Computed values

amorphous SiO2 surface with an OH density of 4.1 nm⁻², reaction O-H* + AlCl3 → O-AlCl2* + HCl at a full inhibitor layer of (dimethylamino)trimethylsilane (bound by SiMe3(NMe2) + H* → SiC3H9* + C2H7N; 2.8 per nm²), less one molecule per cell,, 1.45 nm² cell, gas at 10 Pa by transition-state theory on optB88-vdW//r2SCAN+rVV10 (remark: not checked against measurements; one patch of a glass that a learned potential made; the slab has a lower form; with estimated vibrations) → log10 of the net rate per site in s⁻¹, ignoring competing reactions (150 °C) 4.3, log10 of the net rate per site in s⁻¹, ignoring competing reactions (250 °C) 4.3, log10 of the net rate per site in s⁻¹, ignoring competing reactions (350 °C) 4.3
a-Si3N4 with 4.3 NH2/nm² and 4.3 NH/nm², reaction [C2F3O2]* + HfCp(NMe2)3 → NMe2* + [C2F3O2]Hf(C5H5)(NMe2)2 (HfCp(NMe2)3 = (cyclopentadienyl)tris(dimethylamido)hafnium) at a full inhibitor layer of CF3COOH (bound by CF3COOH + NH2* → C2O2F3* + NH3; 3.4 per nm²), 1.16 nm² cell, gas at 10 Pa by transition-state theory on ωB97M-V//r2SCAN+rVV10 (remark: not checked against measurements; a higher saddle may lie on the way; its edge-sharing tetrahedra may be unusually reactive; one patch of a glass that a learned potential made; the slab has a lower form; with estimated vibrations) → log10 of the net rate per site in s⁻¹, ignoring competing reactions (150 °C) -28.9, log10 of the net rate per site in s⁻¹, ignoring competing reactions (250 °C) -24.2, log10 of the net rate per site in s⁻¹, ignoring competing reactions (350 °C) -21.0
Cu(111) (clean surface), reaction HfCp(NMe2)3 → C11H22HfN3* + H* (by C-H scission; HfCp(NMe2)3 = (cyclopentadienyl)tris(dimethylamido)hafnium) at a full inhibitor layer of butylamine (bound by BuNH2 → C4H10N* + ½ H2; 6.1 per nm²), less one molecule per cell,, 1.48 nm² cell, gas at 10 Pa by transition-state theory on optB88-vdW//r2SCAN+rVV10 (remark: not checked against measurements; a higher saddle may lie on the way; a product has no bond to the surface, and might desorb; a surface atom is drawn up, over an unknown barrier; an unconfirmed saddle; assumes that the H is carried off; with estimated vibrations) → log10 of the net rate per site in s⁻¹, ignoring competing reactions (150 °C) -18.6, log10 of the net rate per site in s⁻¹, ignoring competing reactions (250 °C) -15.6, log10 of the net rate per site in s⁻¹, ignoring competing reactions (350 °C) -13.5
W(110) (clean surface), reaction C5HF6O2* + H2 → Hhfac + H* at a full inhibitor layer of hexafluoroacetylacetone (enol) (bound by Hhfac → C5HO2F6* + ½ H2; 2.0 per nm²), 1.48 nm² cell, gas at 10 Pa by transition-state theory on r2SCAN+rVV10 (remark: this method missed its lab check on layers' densities and losses; the adsorbed molecule has a nearly broken bond) → log10 of the net rate per site in s⁻¹, ignoring competing reactions (150 °C) -42.5, log10 of the net rate per site in s⁻¹, ignoring competing reactions (250 °C) -30.6, log10 of the net rate per site in s⁻¹, ignoring competing reactions (350 °C) -22.5, log10 of the net rate per site in s⁻¹, ignoring competing reactions (450 °C) -16.9
bare Ru(0001), reaction MoCl5 → MoCl4* + Cl* at a full inhibitor layer of acetic acid (bound by AcOH → C2H3O2* + ½ H2; 7.6 per nm²), 1.57 nm² cell, gas at 10 Pa by transition-state theory on rev-vdW-DF2//r2SCAN+rVV10 (remark: not checked against measurements; a product has no bond to the surface, and might desorb; each molecule is taken to wait as the bound ion; the adsorbed precursor is ionized, so this holds only at about one per cell; the inhibitors move aside, over an unknown barrier; the product can fall back, so it assumes a further step that takes 1 s; with estimated vibrations) → log10 of the net rate per site in s⁻¹, ignoring competing reactions (250 °C) -15.1, log10 of the net rate per site in s⁻¹, ignoring competing reactions (400 °C) -14.9, log10 of the net rate per site in s⁻¹, ignoring competing reactions (550 °C) -14.7
amorphous Al2O3 surface with an OH density of 7.2 nm⁻², reaction SiMe2(nBu)(NMe2) → SiMe2(nBu)* + NMe2* (SiMe2(nBu)(NMe2) = butyl(dimethylamino)dimethylsilane), 2.22 nm² cell, gas at 10 Pa by transition-state theory on r2SCAN+rVV10 (remark: this method missed its lab check on sticking probabilities; one patch of a glass that a learned potential made; the product can fall back, so it assumes a further step that takes 1 s; the slab has a lower form; with estimated vibrations) → log10 of the net rate per site in s⁻¹, ignoring competing reactions (150 °C) -19.2, log10 of the net rate per site in s⁻¹, ignoring competing reactions (250 °C) -18.9, log10 of the net rate per site in s⁻¹, ignoring competing reactions (350 °C) -18.7, log10 of the net rate per site in s⁻¹, ignoring competing reactions (450 °C) -18.6
amorphous HfO2 surface with an OH density of 6.7 nm⁻², reaction O-H* + HfI4 → O-HfI3* + HI at a full inhibitor layer of (dimethylamino)trimethylsilane (bound by SiMe3(NMe2) + H* → SiC3H9* + C2H7N; 2.5 per nm²), 1.19 nm² cell, gas at 10 Pa by transition-state theory on r2SCAN+rVV10 (remark: not checked against measurements; one patch of a glass that a learned potential made; with estimated vibrations) → log10 of the net rate per site in s⁻¹, ignoring competing reactions (150 °C) -7.5, log10 of the net rate per site in s⁻¹, ignoring competing reactions (250 °C) -6.5, log10 of the net rate per site in s⁻¹, ignoring competing reactions (350 °C) -5.8